Simulation summary

compound	space group	case	functional	remark	phonon mean-free-path threshold below which 50% of heat conduction occurs [nm]
ZnInGaO4 (indium gallium zinc oxide)	R3m	V_O, ordered structure, O site coordinated by 1 Zn and 3 In, neutral charge state, defect concentration 1×10²⁰ cm⁻³, 300 K, RTA	HSE06 (partly with r²SCAN force constants) + T-matrix and Boltzmann transport	the same calculation in r2SCAN missed its lab check; the real, disordered material conducts heat much less well; a lower structure may have been missed; this charge state may not be the stable one	120